Calculated properties

Within HLE17, CaO₄Zn₃ (No. 215) is found to have a hole mass (harmonic mean over directions) of 1.493 m_e.